Simulation summary

When Cs3TlCe2S6 (C2/m) is calculated with r²SCAN+rVV10, the hole effective mass along the b axis is 1.2 m_e, the m_h* (8° from c*) is 1.3 m_e and the hole effective mass at 8 degrees from the crystallographic a direction is 8.5 m_e.
We ran r²SCAN+rVV10 on Cs2LiLaI6 (P-3m1) and found that its effective mass of holes in the a–b plane is 1.0 m_e and its hole effective mass along [001] is 1.9 m_e.